First-principles data

With LAK on r2SCAN geometries, we obtain for a Ga atom (neighbours O at 1.84, 1.84 and 2.02 Å; nearest metal Zn at 2.78 Å; 2.04 Å from the defect) with the most spin in its sphere at an O vacancy (charge +1; the missing O was bonded to 1 In, 1 Ga and 2 Zn; nearest metals Zn at 1.9 Å, Ga at 2.0 Å, In at 2.5 Å, Zn at 2.9 Å and Ga at 3.7 Å) in a-InGaZnO$_{4}$ (cooling rate 3 K/ps) (remark: not checked against measurements; a learned potential made the glass; the isotropic part lacks core polarization; this form is never the stable one in HSE06) a Fermi contact term of the ⁶⁹Ga nucleus of 3176 MHz, a ⁶⁹Ga principal hyperfine coupling (smallest in magnitude) of 3097 MHz, a principal ⁶⁹Ga HFCC (middle in magnitude) of 3099 MHz and a ⁶⁹Ga HFC tensor principal value of greatest magnitude of 3333 MHz.